Computed values

[HSE06] CrGd₂BaO₅ (Immm): calculated bandgap = 0.00 eV
[HSE06] C₈H₁₄N₂O₅ (Cc): calculated bandgap = 5.80 eV
[r2SCAN+rVV10] TlN₂F (Cm): calculated bandgap = 3.43 eV
[HSE06] V₂TaSe₄S₂ (P3m1): calculated bandgap = 0.00 eV